First-principles data

formula  space group  case  theory  remark  result
reaction [Au(H2O)2]⁺ + C6H4N3⁻ ⇌ [Au(C6H4N3)(H2O)] + H2O in water  -  ligand, in any protonation state: benzotriazole  ωB97M-V/C-PCM//B3LYP-D4 with no outer waters  the same calculation in ωB97M-V/SMD missed its lab check  log10 of the binding constant at 25 °C 20.7
α-quartz SiO2  P3221  C on Si's site next to C on Si's site, charge +1, spin 1/2, about C1 symmetry, nucleus: C with 3 O at 1.20 to 1.34 Å, part of the defect, 2.62 Å from the atom with the most spin  PBEsol on HSE06 geometries  -  isotropic ¹³C hyperfine coupling a -0.92 MHz; axial ¹³C hyperfine coupling b (A∥ = a + 2b) 0.74 MHz; net spin on the atom (in its Voronoi cell) -0.001 electrons
HBr-covered Ge(100), 0.8 molecules/nm² adsorbed on the clean p(2×2) buckled-dimer reconstruction  -  removal of one surface atom as GeBr(g), surface unit cell of 1.28 nm²  RPBE//r2SCAN+rVV10  not checked against measurements; an upper bound  removal energy (at the easiest site found, with any ligands taken from the surface) 3.66 eV
gas-phase dissociative electron attachment e⁻ + InMeCl2 → InMeCl + Cl⁻  -  -  PBE0-D3(BJ)//ωB97X-D3(BJ)  not checked against measurements  thermochemical threshold energy at 0 K 0.36 eV
low-density amorphous InGaZnO4 (5.24 g/cm³)  -  O atom (bonded to 3 In and 1 Zn; 3.22 Å from the defect) at an O vacancy holding one H (charge +1; as H on metal; the missing O was bonded to 2 In and 1 Ga; nearest metals Ga at 1.8 Å, In at 2.3 Å, In at 2.4 Å, Ga at 3.3 Å and In at 3.4 Å)  r2SCAN meta-GGA  such values missed their lab check; a learned potential made the glass; the sign means little, as η is near 1  quadrupole coupling C_Q of ¹⁷O 2.54 MHz; field-gradient asymmetry η 0.99
bcc Mo(110) / AlNi-terminated Cmmm Ni5Al3(001) junction  -  ordered bottom → top, 14:4 lateral supercell, strained ≤2.4%, close-packed directions in parallel  LAK + Landauer transport  the same calculation in r2SCAN missed its lab check on sharp joins of pure metals; an idealized interface  specific resistance 2.29 fΩ m²; mean electron reflection probability (incident from the lower Mo) 74.8 %; mean electron reflection probability (incident from the upper Ni5Al3) 53.8 %; Landauer conductance per area 0.2806 ×10¹⁵ S/m²
hydroxylated monoclinic HfO2(001), with 7.6 bridging OH per nm²  -  etch step *Hf + *OH + HF(g) + H2O(g) → *Hf-F + H2O(g) + H2O(g) (HF turning OH into H2O, with H2O as the proton's relay), 1.06 nm² cell  RPBE//r2SCAN+rVV10  not checked against measurements; other bonds change too  reaction energy (from the separated reactants to the separated products, at the best site found) -0.57 eV
adsorbed SiCl4 on Si–Ti-terminated C54-TiSi2(131) (lattice constants ordered a < b < c)  -  -  optB88-vdW//rev-vdW-DF2  the same calculation in rev-vdW-DF2 missed its lab check  adsorption energy (negative if bound) -0.89 eV; formation energy (against HCl(g), SiH4(g) and H2(g)) -4.15 eV
reaction Ti(C2H4)Br3* → TiBr3* + C2H4* on Al-terminated γ-TiAl(110)  -  -  optB88-vdW//rev-vdW-DF2  the same calculation in rev-vdW-DF2 missed its lab check; the top lies below the separated reactants or products  activation barrier from the adsorbed reactant 0.52 eV
the gas-phase reaction TeH(OMe) → TeH2 + HCHO  -  -  ωB97M-V//PBE0-D3(BJ)  not checked against measurements  reaction enthalpy at 298 K 22.9 kJ/mol; Gibbs energy of reaction at 298 K and 1 bar -18 kJ/mol; Gibbs energy of reaction at 500 K and 1 bar -46 kJ/mol; Gibbs energy of reaction at 700 K and 1 bar -73 kJ/mol
the reaction CHCC* → CH* + C2* on Mo(321)  -  -  harmonic transition-state theory on r2SCAN+rVV10//rev-vdW-DF2  the same calculation in rev-vdW-DF2 missed its lab check on barriers  log10 of the forward rate constant in s⁻¹ (200 °C) 5.0; log10 of the forward rate constant in s⁻¹ (300 °C) 6.4; log10 of the forward rate constant in s⁻¹ (400 °C) 7.4; log10 of the backward rate constant in s⁻¹ (300 °C, per site at unit coverages) 2.9
cubic diamond (C)  -  Fe on a lattice site, M_tot = 1 μ_B at q = +1, M_tot = 0 μ_B at q = 0  HSE06 + one-dimensional multiphonon theory  other routes probably dominate; depends on where the coupling is taken; such values missed their lab check badly, and real capture can be far faster  direct multiphonon capture cross-section at 300 K (hole capture at charge 0) 2.1e-21 cm²; direct multiphonon capture cross-section at 150 K (hole capture at charge 0) 2.9e-21 cm²; direct multiphonon capture cross-section at 450 K (hole capture at charge 0) 1.8e-21 cm²; direct multiphonon capture coefficient at 300 K (hole capture at charge 0) 3.1e-14 cm³/s; activation energy of the capture cross-section near 300 K (hole capture at charge 0) -0.01 eV
initially bare Ru(0001), after adsorbing 5.3 O per nm²  -  0.76 nm² cell  r2SCAN+rVV10  -  mean Bader charge before the modification (surface Ru bonded to 1 O of the added atoms) -0.06 e; mean Bader charge after the modification (surface Ru bonded to 1 O of the added atoms) 0.26 e; mean length of the intact back bonds to Ru before the modification (surface Ru bonded to 1 O of the added atoms) 2.656 Å; mean length of the intact back bonds to Ru after the modification (surface Ru bonded to 1 O of the added atoms) 2.668 Å
4H-SiC  -  F–O defect pair (F_i–O_i), 4H polytype, -1 charge state, C site with 4 Si neighbors at 1.88–1.90 Å  r2SCAN meta-GGA  such values missed their lab check; the frozen core may make Si's shifts 10 to 20% too large  initial-state Si 2p binding-energy shift from the perfect crystal (one atom 1.4 Å from the defect's centre) -0.15 eV; initial-state Si 2p binding-energy shift from the perfect crystal (mean over 2 atoms 2.4 Å from the defect's centre) -0.56 eV; initial-state Si 2p binding-energy shift from the perfect crystal (one atom 2.8 Å from the defect's centre, the lower in value of 2 sorts there) -0.28 eV; initial-state Si 2p binding-energy shift from the perfect crystal (mean over 2 atoms 2.8 Å from the defect's centre, the higher in value of 2 sorts there) -0.15 eV; initial-state Si 2p binding-energy shift from the perfect crystal (one atom 4.2 Å from the defect's centre) -0.55 eV
the gas-phase reaction Pb(NEtMe)2 → PbH(NEtMe) + MeN=CHMe  -  -  ωB97M(2)//PBE0-D3(BJ)  not checked against measurements  activation enthalpy at 298 K (one step) 117.7 kJ/mol
anation of [In(H2O)6]³⁺ by C2H3N4⁻ in aqueous medium to yield [In(C2H4N4)(OH)(H2O)4]²⁺ and H2O  -  ligand, in any protonation state: 3-amino-1,2,4-triazole  r2SCAN-D4/SMD//B3LYP-D4 with no outer waters  the same calculation in ωB97M-V/SMD missed its lab check; the method's mean absolute error on like measurements is 8.8 log units  log10 of the binding constant at 25 °C 23.1